- SiO2 on strained Si0.75Ge0.25(001), lattice-matched in-plane to Si, Si dangling bond (backed by two Si and one Ge, a centre of the Pb family) near the interface, 0.9 Å into the Si0.75Ge0.25 from interface 1, total charge 0, reaction: Si-H + H2S → Si-SH + H2: DFT-r2SCAN (remark: one path at one site in one model; the products have a lower arrangement; not checked against measurements) E_final − [E(isolated neutral passivated site) + E(H2S, gas)] 0.87 eV